[r²SCAN ΔSCF] a-InGaZnO4 at a low density of 5.53 g/cm³, O atom (of a hydroxyl; neighbours Ga at 1.94 Å (which has 5 O), In at 2.22 Å (6 O), In at 2.53 Å (6 O); H at 0.999 Å; 1.0 Å from the defect) at interstitial H (charge -1; as a hydroxyl; nearest metals In at 2.5 Å, Ga at 2.6 Å, In at 2.8 Å, In at 2.8 Å and Zn at 2.9 Å) (remark: a learned potential made the glass; it may ionize in a larger cell; metals trap two of the electrons, and in HSE06 such forms are almost never as stable as charge +1; without the cell's charged background, about 0.2 eV higher per unit of positive charge): O 1s XPS binding energy shift vs. the mean over O atoms in the defect-free film = 1.47 eV